Calculated properties

With r²SCAN, we obtain for an In atom (bonded to 4 O; 3.98 Å from the defect) at interstitial H (charge +1; as a hydroxyl; nearest metals Zn at 2.4 Å, Ga at 2.5 Å, Zn at 2.7 Å, Zn at 3.3 Å and Zn at 3.3 Å) in a-InGaZnO$_4$ at a low density of 4.75 g/cm³ (remark: not checked against measurements; a learned potential made the glass; includes a lasting rearrangement of the glass; without the cell's charged background, about 0.2 eV higher per unit of positive charge; with the core hole its sign may differ) an initial-state In 1s binding-energy shift (relative to its element's mean in the defect-free film) of -0.03 eV and an initial-state In 1s binding-energy shift (relative to the same atom without the defect) of 0.35 eV.